Calculated properties

Formula & Space group & System & Method & Remark & Result \\
\hline
pseudomorphic Mo on V(100) & - & 2 monolayers & r²SCAN+rVV10 & the slab's magnetism may be an artefact & workfunction 4.00 eV; min. distance, first deposited layer to substrate vanadium atoms 2.62 Å; Bader charge per atom in the first layer -0.32 e; magnitude of the Hirshfeld spin population N↑ − N↓ per atom in the top layer 0.02 μ_B; d-band centre of the outermost atomic layer, referenced to the Fermi energy 0.05 eV \\
cubic BAs & F$\bar{4}$3m, #216 & sodium-on-boron substitution, chemical potentials referenced to the elemental phases & DFT-HSE06 & not checked against measurements & ΔE$_f$(q = +1) with the Fermi energy at the VBM 4.71 eV; ΔE$_f$(q = -1) with the Fermi energy at the VBM 6.09 eV; ΔE$_f$(q = -2) with the Fermi energy at the VBM 7.55 eV \\
cubic Al1 Ru1 & Pm$\bar{3}$m, #221 & Ni on Ru's site at the top of the slip by [001] on (110) & RPBE on r²SCAN geometries & not checked against measurements; the reference site may not be converged; the straight path's top, though a path that relaxes sideways is lower & ΔE$_{seg}$ (site adjacent to the fault plane, nearest position, negative = segregation favored) 0.216 eV; ΔE$_{seg}$ (most favorable site near the fault, negative = segregation favored) -0.001 eV \\
aqueous-phase hydrolysis of the Si-O linkage by water in the Si(OSiH$_3$)$_2$(OH)-OSiH$_3$ cluster representing SiO$_2$ & - & neat H₂O, associative path, 3 added explicit H₂O & LC-ωPBE-D3(BJ)/SMD//B3LYP-D4 & this method missed its lab check & ΔG$_{RC}$ relative to isolated reactants (T = 25 °C) 17.6 kJ mol⁻¹; ΔG of TS1 for Si-O bond formation at 25 °C with respect to the separate reactants 60.3 kJ mol⁻¹; relative free energy ΔG of the adduct IM1 at 25 °C (separated reactants taken as zero) 53.2 kJ mol⁻¹; Gibbs energy ΔG of the 2nd intermediate (addition complex) relative to the infinitely separated reactants at 25 °C 82.1 kJ mol⁻¹; relative Gibbs energy of intermediate 3 (adduct, 25 °C, separated reactants = 0) 71.5 kJ mol⁻¹; ΔG‡ of TS4 (Si–O bond scission) measured from the separated reactants at 25 °C 79.6 kJ mol⁻¹ \\
GeBr$_4$ adsorbate on the (101) surface of α-cristobalite SiO$_2$ with a single silanol coverage of 4.9 per nm² & - & 0.61 intact molecules per nm² & ωB97M-V//r²SCAN+rVV10 & the same calculation in r2SCAN+rVV10 missed its lab check & adsorbate binding energy E$_b$ (more negative = stronger binding) -0.55 eV \\
hexagonal GeO$_2$ & - & lithium at an interstitial site, chemical potentials referenced to the elemental phases & r²SCAN with HSE06 band edges & a lower state may be missing; not checked against measurements & defect formation energy at mid-gap -3.31 eV; ground-state defect charge for E$_F$ − E$_V$ = E$_g$/2 1 e \\
gas-phase reaction Mo(acac)3 → Mo(acac)2 + acac & - & acac: acetylacetonate & a collision-limit estimate on ωB97M(2)//PBE0-D3(BJ) with Lindemann falloff & not checked against measurements & log10 of the upper limit to the rate constant in s⁻¹ at 300 °C in 100 Pa of N$_2$ -15.7 \\
c-Si & - & divacancy, charge +1, spin 1/2, about C2h symmetry, nucleus: Si with 4 Si at 2.36 Å, 5.88 Å from the atom with the most spin, mean of 2 alike & r²SCAN on HSE06 geometries & the ground state is unsure; not the lowest state that a search found & net unpaired spin inside the atomic Voronoi polyhedron 0.009 electrons \\